PET-MAD-S 1.6 (machine-learned potential) predicts that W3B2(101) [No. 127] (thickness t = 5.6 Å) has a surface energy of 3.54 J/m².
r2SCAN meta-GGA predicts that RbKS(001) [No. 62] (thickness t = 9.4 Å) has a surface energy of 0.28 J/m².
MS0 gives MoCr4(100) [No. 87] (thickness t = 12.9 Å) (remark: doubtful: it includes the strain energy of another functional's geometry) a surface energy of 3.44 J/m².
MS0 gives Ca2Au3Al4Si2(110) [No. 65] (thickness t = 12.2 Å) (remark: doubtful: it includes the strain energy of another functional's geometry) a surface energy of 1.12 J/m².
DFT (PBEsol) predicts that ordered Ta0.5Nb0.5W3(010) [No. 44] (thickness t = 4.5 Å) has a surface energy of 3.30 J/m².
TM predicts that ordered Hf0.5Ti1.5CN(11-20) [No. 160] (thickness t = 7.7 Å) (remark: doubtful: it includes the strain energy of another functional's geometry) has a surface energy of 3.49 J/m².
DFT-LDA predicts that PdAsS(001) [No. 198] (thickness t = 11.8 Å) (remark: doubtful: it includes the strain energy of another functional's geometry) has a surface energy of 0.72 J/m².
SevenNet-l3i5 (machine-learned potential) gives BaAsF(001) [No. 63] (thickness t = 4.3 Å) a surface energy of 0.30 J/m².